DFT results

Q: What does r²SCAN+D3(BJ)-ATM give for KRb₂Cu₃As₂ (#166)?
A: The mean electron effective mass is 0.44 electron masses.

Q: What does r²SCAN+D3(BJ) give for ZrTiSnS₆ (#156) (remark: doubtful)?
A: The mean electron effective mass is 0.97 electron masses.

Task: estimate the HSE06 result for SnB2ZrS3O3 (P1).
Answer: mean electron effective mass 1.91 electron masses

Task: estimate the LDA result for Ga₂S₅ (#12).
Answer: mean electron effective mass 0.27 electron masses

Q: What does PBEsol give for Li5PS (P4/mmm)?
A: The mean electron effective mass is 0.51 electron masses.

Task: estimate the EV93 result for Nb2MoO8 (P1).
Answer: mean electron effective mass 1.15 electron masses

Q: What does PBEsol give for Al₃As₂Sb (#156) (remark: doubtful)?
A: The mean electron effective mass is 0.10 electron masses.

Task: estimate the r2SCAN result for RbAgSe (#194).
Answer: mean electron effective mass 0.09 electron masses